* a free-standing (011) film of 8 cation layers cut from monoclinic (P21/c) Hf0.5Zr0.5O2, Hf and Zr in alternate planes, with 1 HF taken up on each face per 38 Å² cell: r²SCAN+rVV10 (remark: not checked against measurements; sensitive to the arrangement of H; the k-mesh can miss a band edge) electron affinity (EA) from the bulk conduction band minimum, higher-vacuum-level face 3.36 eV, EA (bulk band edge, lower-vacuum-level surface) 3.30 eV